[r2SCAN] InGaZnO4 (amorphous, quench rate = 270 K/ps), O atom (bonded to 3 In and 1 Ga; 3.48 Å from the defect) at an O vacancy (charge +2; the missing O was bonded to 2 In and 1 Ga; nearest metals In at 2.6 Å, In at 2.6 Å, Zn at 2.8 Å, In at 2.9 Å and Ga at 3.1 Å) (remark: not checked against measurements; a learned potential made the glass; without the cell's charged background, about 0.2 eV higher per unit of positive charge; with the core hole its sign may differ): ΔEB(O 1s, initial state) with respect to the pristine-film O average = 0.49 eV, initial-state contribution to the O 1s binding energy shift, referenced to the same atom with no defect present = 0.09 eV